Simulation summary

Rb2FeNpO6 in Fm-3m by r²SCAN+U → Fe spin moment magnitude (with SOC) 4.00 Bohr magnetons